NaPt₅Be₄ (P4/mmm) / the Boltzmann equation for a metal (on r2SCAN's electron-phonon coupling, with PBEsol's spin-orbit correction) / electron mean free path λ at 300 K (r2SCAN, with any SOC correction): 19.6 nm / resistivity due to phonon scattering at 300 K, calculated with the r2SCAN functional and any correction for spin-orbit interaction: 7.46 μΩ-cm / ρ(300 K) for 8 nm × 8 nm wire (r2SCAN, SOC-corrected where applicable): 18.0 μΩ-cm / electron Drude lifetime τ_D at T = 300 K from r2SCAN, with spin–orbit correction if any: 20.1 fs / resistivity anisotropy ρ_max/ρ_min: 3.58 / electron-phonon resistivity at 300 K along the direction of highest conductivity: 5.67 μΩ-cm
Ti5Si3 (P63/mcm) / phonons alone in r2SCAN, at 300 K / electron mean free path λ at 300 K (r2SCAN, with any SOC correction): 4.8 nm / resistivity due to phonon scattering at 300 K, calculated with the r2SCAN functional and any correction for spin-orbit interaction: 46.14 μΩ-cm
ScTi₄N₄ (I4/m) / phonons alone in r2SCAN, at 300 K / electron mean free path λ at 300 K (r2SCAN, with any SOC correction): 7.9 nm / resistivity due to phonon scattering at 300 K, calculated with the r2SCAN functional and any correction for spin-orbit interaction: 24.14 μΩ-cm
Sc₂TiN₃ (I4/mmm) / phonons alone in r2SCAN, at 300 K / electron mean free path λ at 300 K (r2SCAN, with any SOC correction): 8.4 nm / ρ_ph(300 K): 18.56 μΩ-cm
Ti6C2O (P42/mnm) / phonons alone in r2SCAN, at 300 K / electron mean free path λ at 300 K (r2SCAN, with any SOC correction): 4.2 nm / resistivity due to phonon scattering at 300 K, calculated with the r2SCAN functional and any correction for spin-orbit interaction: 39.50 μΩ-cm
Sc₃SnB (Pm3̄m) / the Boltzmann equation for a metal (on r2SCAN's electron-phonon coupling, with PBEsol's spin-orbit correction) / electron mean free path λ at 300 K (r2SCAN, with any SOC correction): 11.2 nm / resistivity due to phonon scattering at 300 K, calculated with the r2SCAN functional and any correction for spin-orbit interaction: 59.28 μΩ-cm / ρ(300 K) for 8 nm × 8 nm wire (r2SCAN, SOC-corrected where applicable): 133.0 μΩ-cm / electron Drude lifetime τ_D at T = 300 K from r2SCAN, with spin–orbit correction if any: 36.6 fs / resistivity anisotropy ρ_max/ρ_min (r2SCAN, with any spin-orbit correction): 1.00 / phonon-limited resistivity at 300 K along the most conductive direction (r2SCAN, with any spin-orbit correction): 59.28 μΩ-cm
BaZr4Te8 (R-3m) / the Boltzmann equation for a metal (on r2SCAN's electron-phonon coupling, with PBEsol's spin-orbit correction) / electron mean free path λ at 300 K (r2SCAN, with any SOC correction): 3.4 nm / resistivity due to phonon scattering at 300 K, calculated with the r2SCAN functional and any correction for spin-orbit interaction: 119.46 μΩ-cm / ρ(300 K) for 8 nm × 8 nm wire (r2SCAN, SOC-corrected where applicable): 103.4 μΩ-cm / electron Drude lifetime τ_D at T = 300 K from r2SCAN, with spin–orbit correction if any: 6.0 fs / resistivity anisotropy ρ_max/ρ_min: 19.96 / electron-phonon resistivity at 300 K along the direction of highest conductivity: 81.64 μΩ-cm
Sc₈CN₃ (R3̄m) / phonons alone in r2SCAN, at 300 K / electron mean free path λ at 300 K (r2SCAN, with any SOC correction): 6.2 nm / resistivity due to phonon scattering at 300 K, calculated with the r2SCAN functional and any correction for spin-orbit interaction: 26.44 μΩ-cm